We ran r²SCAN with semicore states on a Zn atom (bonded to 4 O at 1.94 to 2.02 Å) in a-In-Zn-O (cation ratio In:Zn = 1:2) (quenched structure 6, no defects) (remark: such values missed their lab check; a learned potential made the glass; the sign means little, as η is near 1) and found that its quadrupole coupling C_Q of ⁶⁷Zn is 22.5 MHz. We ran HSE06 on r²SCAN geometries on a Zn atom (bonded to 4 O; to 5 O without the defect; 2.42 Å from the defect) at an O vacancy (charge +2; the missing O was bonded to 1 Ga and 3 Zn; nearest metals Ga at 2.1 Å, Zn at 2.3 Å, Zn at 2.4 Å, Zn at 2.5 Å and Zn at 3.2 Å) in a-Ga-Zn-O (cation ratio Ga:Zn = 1:2) (remark: such values missed their lab check; a learned potential made the glass; the sign means little, as η is near 1) and found that its quadrupole coupling C_Q of ⁶⁷Zn is -25.1 MHz.